Simulation summary

crystal  case  method  shortest Y-C distance (center to ligand) [Å]  longest Y-C distance (center to ligand) [Å]  Y-Br distance [Å]  smallest Br-Y-Cp angle [degrees]  largest Br-Y-Cp angle [degrees]  Cp-Y-Cp angle [degrees]
gaseous YCp2Br  name: bromobis(cyclopentadienyl)yttrium  ωB97X-D3(BJ)  2.591  2.603  2.644  113  114  133